DFT results

Ru(0001) with one hcp-bound O atom per four top-layer Ru atoms (2×2 periodicity), N atom (in C8H20N2Si; bonded to 2 C and Si, and to Ru of the surface) of reacted SiH2(NEt2)2 (split into C8H20N2Si (on O and Ru) and 2 × H (on Ru)), coverage 0.57 per nm² by r2SCAN+rVV10 (remark: other products may be lower) => shortest bond length N-C 1.48 Å, longest bond length N-C 1.50 Å, bond length N-Si 1.81 Å, bond length N-Ru (to the surface) 2.32 Å, height above the adsorbate-free surface's top heavy atom 1.1 Å